Simulation summary

crystal  symmetry  case  functional  result
C15 Laves phase V$_2$Ta  -  +1.6% uniaxial strain parallel to [111]  PET-OMat-S (machine-learned potential)  E$_{strain}$ 1.202 meV atom⁻¹; longitudinal stress in uniaxial tension (+) or compression (−) 1.653 GPa
Zr$_2$NbO$_6$  P$\bar{3}$m1  biaxially strained by -0.5% in the (11$\bar{2}$0) plane  PET-OMat-S (machine-learned potential)  E$_{strain}$ 0.697 meV atom⁻¹; half-trace of the in-plane stress tensor (compression negative) -2.017 GPa